At the LDA (VWN) level, Ag<sub>2</sub>BaSi<sub>2</sub> (I4/mmm, No. 139) (-1% biaxial strain in the (110) plane) shows a density of states within about 0.2 eV of the Fermi energy of 0.375 states/eV per atom. According to HISS, GaNi<sub>2</sub>Ta (P4/mmm, No. 123) has a calculated band-gap energy of 0.0 eV. At the HSE level, Rb<sub>2</sub>PoI<sub>6</sub> (I4/m, No. 87) shows a calculated band-gap energy of 2.7 eV. At the MS-PBEl level, Cu<sub>3</sub>Mg<sub>3</sub>S<sub>4</sub>Te<sub>2</sub> (P3m1, No. 156) shows a density of states within about 0.4 eV of the Fermi energy of 0.585 states/eV per atom.